DFT results

At the PBEsol + Boltzmann transport with a constant relaxation time level, orthorhombic Ti<sub>3</sub>B<sub>4</sub> (Immm, orthorhombic) (r2SCAN-relaxed structure, a < b < c) (remark: the same calculation in r2SCAN missed its lab check on Hall coefficients for a constant mean free path; so anisotropic that a polycrystal's value can lie far from the mean) shows a 295 K ordinary Hall coeff. (low field, B along a, − for electrons, + for holes) of 0.258 ×10⁻¹⁰ m³/C, a normal Hall coefficient at 295 K (low field along b, negative for n-type conduction) of 0.573 ×10⁻¹⁰ m³/C, a low-field ordinary R<sub>H</sub> (295 K, H ∥ c) of 0.198 ×10⁻¹⁰ m³/C and a directionally averaged low-field Hall coefficient R<sub>0</sub> at T = 295 K of 0.343 ×10⁻¹⁰ m³/C.

At the r2SCAN + spin-orbit coupling + Boltzmann transport with a constant mean free path level, cubic Pd<sub>3</sub>LaS<sub>4</sub> (Pm-3n, cubic) (r2SCAN lattice parameters and atomic positions) (remark: the same calculation in r2SCAN missed its lab check; the mean Hall coefficient's sign depends on the scattering that is assumed) shows an ordinary Hall coefficient for ω<sub>cτ</sub> ≪ 1 at 295 K (R<sub>H</sub> < 0 for electrons) of 2.92 ×10⁻¹⁰ m³/C.

At the LAK + Boltzmann transport with a constant relaxation time level, orthorhombic CoTaB<sub>2</sub> (Pnma, orthorhombic) (r2SCAN-relaxed structure, b < a < c) (remark: the same calculation in r2SCAN missed its lab check on Hall coefficients for a constant mean free path; a component's sign depends on the scattering that is assumed) shows a 295 K ordinary Hall coeff. (low field, B along a, − for electrons, + for holes) of 5.32 ×10⁻¹⁰ m³/C, a normal Hall coefficient at 295 K (low field along b, negative for n-type conduction) of 3.49 ×10⁻¹⁰ m³/C, a low-field ordinary R<sub>H</sub> (295 K, H ∥ c) of -2.22 ×10⁻¹⁰ m³/C and a directionally averaged low-field Hall coefficient R<sub>0</sub> at T = 295 K of 2.20 ×10⁻¹⁰ m³/C.

According to PBEsol + Boltzmann transport with a constant relaxation time, eta-Zn<sub>2</sub>Mg (r2SCAN lattice parameters and atomic positions) (remark: the same calculation in r2SCAN missed its lab check on Hall coefficients for a constant mean free path; a component's sign depends on the scattering that is assumed) has a 295 K ordinary Hall coeff. (low field, B along a, − for electrons, + for holes) of 6.66 ×10⁻¹⁰ m³/C, a low-field ordinary R<sub>H</sub> (295 K, H ∥ c) of 2.53 ×10⁻¹⁰ m³/C and a directionally averaged low-field Hall coefficient R<sub>0</sub> at T = 295 K of 5.28 ×10⁻¹⁰ m³/C.

According to LAK + Boltzmann transport with a constant mean free path, parkerite-type Bi<sub>2</sub>Pd<sub>3</sub>Se<sub>2</sub> (DFT structure at the r2SCAN level, a axis longest and c shortest) (remark: the same calculation in r2SCAN missed its lab check; the mean Hall coefficient's sign depends on the scattering that is assumed) has a directionally averaged low-field Hall coefficient R<sub>0</sub> at T = 295 K of 0.001 ×10⁻¹⁰ m³/C.

At the LAK + Boltzmann transport with a constant relaxation time level, tetragonal Ni<sub>4</sub>Y<sub>3</sub>B<sub>4</sub>C<sub>3</sub> (I4/mmm, tetragonal) (r2SCAN lattice parameters and atomic positions) (remark: the same calculation in r2SCAN missed its lab check on Hall coefficients for a constant mean free path) shows a 295 K ordinary Hall coeff. (low field, B along a, − for electrons, + for holes) of -5.58 ×10⁻¹⁰ m³/C, a low-field ordinary R<sub>H</sub> (295 K, H ∥ c) of -5.26 ×10⁻¹⁰ m³/C and a directionally averaged low-field Hall coefficient R<sub>0</sub> at T = 295 K of -5.47 ×10⁻¹⁰ m³/C.

According to LAK + Boltzmann transport with a constant relaxation time, L21 SnHfNi<sub>2</sub> (r2SCAN lattice parameters and atomic positions) (remark: the same calculation in r2SCAN missed its lab check on Hall coefficients for a constant mean free path) has an ordinary Hall coefficient for ω<sub>cτ</sub> ≪ 1 at 295 K (R<sub>H</sub> < 0 for electrons) of 2.22 ×10⁻¹⁰ m³/C.

According to HSE06 + Boltzmann transport with a constant relaxation time, orthorhombic In<sub>4</sub>NiCa (Cmcm, orthorhombic) (relaxed using the r2SCAN functional, a the shortest axis and b the longest) (remark: the same calculation in r2SCAN missed its lab check on Hall coefficients for a constant mean free path) has a 295 K ordinary Hall coeff. (low field, B along a, − for electrons, + for holes) of 0.089 ×10⁻¹⁰ m³/C, a normal Hall coefficient at 295 K (low field along b, negative for n-type conduction) of 0.932 ×10⁻¹⁰ m³/C, a low-field ordinary R<sub>H</sub> (295 K, H ∥ c) of 2.48 ×10⁻¹⁰ m³/C and a directionally averaged low-field Hall coefficient R<sub>0</sub> at T = 295 K of 1.17 ×10⁻¹⁰ m³/C.

According to PBEsol + Boltzmann transport with a constant mean free path, PtHg2 (P4/mmm) (r2SCAN structure) (remark: the same calculation in r2SCAN missed its lab check; the lattice has imaginary phonons at 295 K in one or more functionals; the mean Hall coefficient's sign depends on the scattering that is assumed) has a 295 K ordinary Hall coeff. (low field, B along a, − for electrons, + for holes) of 0.732 ×10⁻¹⁰ m³/C, a low-field ordinary R<sub>H</sub> (295 K, H ∥ c) of 0.560 ×10⁻¹⁰ m³/C and a directionally averaged low-field Hall coefficient R<sub>0</sub> at T = 295 K of 0.675 ×10⁻¹⁰ m³/C.

At the HSE06 + Boltzmann transport with a constant mean free path level, monoclinic MoP<sub>4</sub> (molybdenum tetraphosphide) (C2/c, monoclinic) (relaxed using the r2SCAN functional, a the shortest axis and b the longest) (remark: the same calculation in r2SCAN missed its lab check; its Fermi surface is small, so slight doping could change this greatly; this method found a gap on its coarse mesh, which may be false; a component's sign depends on the scattering that is assumed) shows a directionally averaged low-field Hall coefficient R<sub>0</sub> at T = 295 K of -751 ×10⁻¹⁰ m³/C.

At the LAK + Boltzmann transport with a constant mean free path level, Hf3Si2 (P4/mbm) (r2SCAN structure) (remark: the same calculation in r2SCAN missed its lab check; a component's sign depends on the scattering that is assumed) shows a 295 K ordinary Hall coeff. (low field, B along a, − for electrons, + for holes) of -0.160 ×10⁻¹⁰ m³/C, a low-field ordinary R<sub>H</sub> (295 K, H ∥ c) of 2.21 ×10⁻¹⁰ m³/C and a directionally averaged low-field Hall coefficient R<sub>0</sub> at T = 295 K of 0.631 ×10⁻¹⁰ m³/C.

According to r2SCAN + spin-orbit coupling + Boltzmann transport with a constant relaxation time, CaAuSn (Imm2) (r2SCAN structure, axes a < b < c) (remark: the same calculation in r2SCAN missed its lab check on Hall coefficients for a constant mean free path; a component's sign depends on the scattering that is assumed; so anisotropic that a polycrystal's value can lie far from the mean) has a 295 K ordinary Hall coeff. (low field, B along a, − for electrons, + for holes) of 3.38 ×10⁻¹⁰ m³/C, a normal Hall coefficient at 295 K (low field along b, negative for n-type conduction) of 32.1 ×10⁻¹⁰ m³/C, a low-field ordinary R<sub>H</sub> (295 K, H ∥ c) of 1.98 ×10⁻¹⁰ m³/C and a directionally averaged low-field Hall coefficient R<sub>0</sub> at T = 295 K of 12.5 ×10⁻¹⁰ m³/C.

At the r2SCAN + spin-orbit coupling + Boltzmann transport with a constant mean free path level, MgPd5P (P4/mmm) (r2SCAN structure) (remark: the same calculation in r2SCAN missed its lab check; the mean Hall coefficient's sign depends on the scattering that is assumed) shows a 295 K ordinary Hall coeff. (low field, B along a, − for electrons, + for holes) of 5.71 ×10⁻¹⁰ m³/C, a low-field ordinary R<sub>H</sub> (295 K, H ∥ c) of 0.000 ×10⁻¹⁰ m³/C and a directionally averaged low-field Hall coefficient R<sub>0</sub> at T = 295 K of 3.80 ×10⁻¹⁰ m³/C.

At the r2SCAN + spin-orbit coupling + Boltzmann transport with a constant mean free path level, AlNb<sub>4</sub>C<sub>3</sub> MAX phase (r2SCAN lattice parameters and atomic positions) (remark: the same calculation in r2SCAN missed its lab check; so anisotropic that a polycrystal's value can lie far from the mean) shows a 295 K ordinary Hall coeff. (low field, B along a, − for electrons, + for holes) of -12.8 ×10⁻¹⁰ m³/C, a low-field ordinary R<sub>H</sub> (295 K, H ∥ c) of -3.65 ×10⁻¹⁰ m³/C and a directionally averaged low-field Hall coefficient R<sub>0</sub> at T = 295 K of -9.76 ×10⁻¹⁰ m³/C.

According to RPBE + Boltzmann transport with electron-phonon scattering, beta1-trinickel silicide (remark: the same calculation in r2SCAN missed its lab check on Hall coefficients for a constant mean free path) has an ordinary Hall coefficient for ω<sub>cτ</sub> ≪ 1 at 295 K (R<sub>H</sub> < 0 for electrons) of -13.8 ×10⁻¹⁰ m³/C and a phonon-limited μ<sub>H</sub>(295 K) of 32 cm² V⁻¹ s⁻¹.

At the LAK + Boltzmann transport with a constant mean free path level, hexagonal PbPt (r2SCAN lattice parameters and atomic positions) (remark: the same calculation in r2SCAN missed its lab check; the mean Hall coefficient's sign depends on the scattering that is assumed) shows a 295 K ordinary Hall coeff. (low field, B along a, − for electrons, + for holes) of -0.450 ×10⁻¹⁰ m³/C, a low-field ordinary R<sub>H</sub> (295 K, H ∥ c) of -0.794 ×10⁻¹⁰ m³/C and a directionally averaged low-field Hall coefficient R<sub>0</sub> at T = 295 K of -0.565 ×10⁻¹⁰ m³/C.